crystal, symmetry, case, functional, remark, change in the fault energy per 1% of sites (estimated for a dilute random solution) [mJ/m²]
Ru, P6_3/mmc, substitutional Re solute on the Ru site at the (0001) growth fault (I1), r²SCAN, this method missed its lab check; the reference site may not be converged, -0.2
Rh, Fm-3m, Ta on Rh's site at the intrinsic stacking fault on (111), r²SCAN, this method missed its lab check, -16.5
Cu, Fm-3m, Rh substituting for Cu at the (111) coherent twin boundary, r²SCAN, this method missed its lab check, 0.7
Al, Fm-3m, Zn on Al's site at the intrinsic stacking fault on (111), r²SCAN (VASP), this method missed its lab check, 1.2